Within r²SCAN, a Zn atom (bonded to 4 O; 3.73 Å from the defect) at an O vacancy holding two H (charge +2; as one H on metal and a hydroxyl; the missing O was bonded to 2 In and 2 Zn; nearest metals Zn at 1.9 Å, Zn at 1.9 Å, In at 2.6 Å, In at 2.9 Å and Zn at 3.3 Å) in amorphous In-Zn-O with In:Zn = 1:5 (remark: not checked against measurements; a learned potential made the glass; without the cell's charged background, about 0.2 eV higher per unit of positive charge; with the core hole its sign may differ) is found to have an initial-state Zn 1s core-level binding energy shift relative to the Zn average in the defect-free film of 0.18 eV and a change in the atom's initial-state Zn 1s binding energy on introducing the defect of 0.31 eV.

A Zn atom (bonded to 4 O; 3.49 Å from the defect) at an O vacancy with one H 2.3 Å away (charge +1; as H on metal; the missing O was bonded to 1 In, 1 Ga and 1 Zn; the metals nearest to the vacant site are In at 2.1 Å, Zn at 2.4 Å, Ga at 3.3 Å, In at 3.5 Å and Zn at 3.7 Å) in InGaZnO₄ (amorphous, low density, 5.24 g/cm³) was studied in r²SCAN (remark: not checked against measurements; a learned potential made the glass; includes a lasting rearrangement of the glass; without the cell's charged background, about 0.2 eV higher per unit of positive charge; with the core hole its sign may differ), where its initial-state Zn 1s core-level binding energy shift relative to the Zn average in the defect-free film equals -0.05 eV and its change in the atom's initial-state Zn 1s binding energy on introducing the defect equals -0.06 eV.

Within r²SCAN, a Zn atom (bonded to 5 O; 3.64 Å from the defect) at an O vacancy with one H 3.9 Å away (charge -1; as H on metal; the missing O was bonded to 1 In and 2 Ga; the metals nearest to the vacant site are In at 1.4 Å, Ga at 1.7 Å, Zn at 2.2 Å, Ga at 2.8 Å and Zn at 3.6 Å) in amorphous oxide with a metal composition of In:Ga:Zn = 1:2:1 (remark: not checked against measurements; a learned potential made the glass; metals trap two of the electrons, and in HSE06 such forms are almost never as stable as charge +1; without the cell's charged background, about 0.2 eV higher per unit of positive charge; with the core hole its sign may differ) is found to have an initial-state Zn 1s core-level binding energy shift relative to the Zn average in the defect-free film of -0.22 eV and a change in the atom's initial-state Zn 1s binding energy on introducing the defect of -0.10 eV.

A Zn atom (bonded to 4 O; 3.36 Å from the defect) at an O vacancy with one H 3.4 Å away (charge +1; as H on metal; the missing O was bonded to 2 Ga and 1 Zn; the metals nearest to the vacant site are Ga at 1.7 Å, Ga at 2.0 Å, Zn at 2.1 Å, Ga at 3.3 Å and Zn at 3.4 Å) in amorphous Ga-Zn-O with Ga:Zn = 2:1 was studied in r²SCAN (remark: not checked against measurements; a learned potential made the glass; without the cell's charged background, about 0.2 eV higher per unit of positive charge; with the core hole its sign may differ), where its initial-state Zn 1s core-level binding energy shift relative to the Zn average in the defect-free film equals 0.36 eV and its change in the atom's initial-state Zn 1s binding energy on introducing the defect equals -0.10 eV.

A Zn atom (neighbours O at 1.93, 2.00, 2.01 and 2.05 Å; nearest metal Zn at 3.02 Å) in amorphous In-Zn-O with In:Zn = 1:1 (undefected host, quenched structure no. 6) was studied in r²SCAN (remark: not checked against measurements; a learned potential made the glass), where its initial-state Zn 1s core-level binding energy shift relative to the Zn average in the defect-free film equals 0.25 eV.

A Zn atom (bonded to 4 O; 2.56 Å from the defect) at interstitial H (charge -1; as a hydroxyl; nearest metals Zn at 2.4 Å, Zn at 2.6 Å, Zn at 2.6 Å, Zn at 2.6 Å and Zn at 2.7 Å) in amorphous Ga-Zn-O with Ga:Zn = 1:2 was studied in r²SCAN (remark: not checked against measurements; a learned potential made the glass; metals trap two of the electrons, and in HSE06 such forms are almost never as stable as charge +1; includes a lasting rearrangement of the glass; without the cell's charged background, about 0.2 eV higher per unit of positive charge; with the core hole its sign may differ), where its initial-state Zn 1s core-level binding energy shift relative to the Zn average in the defect-free film equals 0.32 eV and its change in the atom's initial-state Zn 1s binding energy on introducing the defect equals -0.23 eV.

A Zn atom (bonded to 3 O and 1 H; to 4 O without the defect; 1.89 Å from the defect) at an O vacancy holding one H (charge +1; as H on metal; the missing O was bonded to 2 Ga and 1 Zn; nearest metals Ga at 1.7 Å, Zn at 2.0 Å, Ga at 2.9 Å, Zn at 3.1 Å and Ga at 3.4 Å) in amorphous Ga-Zn oxide (Ga:Zn = 1:5) was studied in r²SCAN (remark: not checked against measurements; a learned potential made the glass; without the cell's charged background, about 0.2 eV higher per unit of positive charge; with the core hole its sign may differ), where its initial-state Zn 1s core-level binding energy shift relative to the Zn average in the defect-free film equals 0.90 eV and its change in the atom's initial-state Zn 1s binding energy on introducing the defect equals 0.70 eV.

A Zn atom (bonded to 4 O; 3.61 Å from the defect) at an O vacancy (charge +2; the missing O was bonded to 2 In, 1 Ga and 1 Zn; nearest metals In at 2.1 Å, Zn at 2.3 Å, Ga at 2.5 Å, In at 2.7 Å and In at 3.4 Å) in amorphous oxide with a metal composition of In:Ga:Zn = 4:2:3 was studied in r²SCAN (remark: not checked against measurements; a learned potential made the glass; without the cell's charged background, about 0.2 eV higher per unit of positive charge; with the core hole its sign may differ), where its initial-state Zn 1s core-level binding energy shift relative to the Zn average in the defect-free film equals 0.16 eV and its change in the atom's initial-state Zn 1s binding energy on introducing the defect equals 0.03 eV.

Within r²SCAN, a Zn atom (with a share of the trapped electrons; neighbours O at 1.97, 2.00 and 2.09 Å; nearest metal Zn at 2.57 Å; 1.78 Å from the defect) at an O vacancy (charge 0; the missing O was bonded to 1 In and 3 Zn; nearest metals Zn at 1.6 Å, Zn at 1.8 Å, Zn at 1.8 Å, In at 2.6 Å and Zn at 3.1 Å) in amorphous In-Zn-O with In:Zn = 1:3 (remark: not checked against measurements; a learned potential made the glass; with the core hole its sign may differ) is found to have an initial-state Zn 1s core-level binding energy shift relative to the Zn average in the defect-free film of 0.45 eV and a change in the atom's initial-state Zn 1s binding energy on introducing the defect of 0.85 eV.

A Zn atom (bonded to 4 O; 3.60 Å from the defect) at an O vacancy (charge 0; the missing O was bonded to 1 In, 1 Ga and 1 Zn; nearest metals Zn at 1.5 Å, Ga at 1.7 Å, In at 2.5 Å, In at 3.1 Å and Ga at 3.4 Å) in amorphous oxide with a metal composition of In:Ga:Zn = 3:2:1 was studied in r²SCAN (remark: not checked against measurements; a learned potential made the glass; with the core hole its sign may differ), where its initial-state Zn 1s core-level binding energy shift relative to the Zn average in the defect-free film equals 0.27 eV and its change in the atom's initial-state Zn 1s binding energy on introducing the defect equals 0.01 eV.

Within r²SCAN, a Zn atom (bonded to 4 O; 3.08 Å from the defect) at an O vacancy (charge +2; the missing O was bonded to 2 In and 2 Zn; nearest metals Zn at 2.2 Å, Zn at 2.7 Å, In at 2.8 Å, In at 3.0 Å and Zn at 3.1 Å) in amorphous In-Zn-O with In:Zn = 1:2 (remark: not checked against measurements; a learned potential made the glass; without the cell's charged background, about 0.2 eV higher per unit of positive charge; with the core hole its sign may differ) is found to have an initial-state Zn 1s core-level binding energy shift relative to the Zn average in the defect-free film of 0.07 eV and a change in the atom's initial-state Zn 1s binding energy on introducing the defect of 0.07 eV.

Within r²SCAN, a Zn atom (bonded to 4 O; 3.81 Å from the defect) at two interstitial H from a split H2 (charge 0; as one H on metal and a hydroxyl; the metals nearest to either H are Zn at 1.7 Å, Zn at 1.8 Å, Zn at 2.2 Å, In at 2.6 Å and In at 2.8 Å) in amorphous oxide with a metal composition of In:Ga:Zn = 2:1:3 (remark: not checked against measurements; a learned potential made the glass; with the core hole its sign may differ) is found to have an initial-state Zn 1s core-level binding energy shift relative to the Zn average in the defect-free film of 0.10 eV and a change in the atom's initial-state Zn 1s binding energy on introducing the defect of -0.02 eV.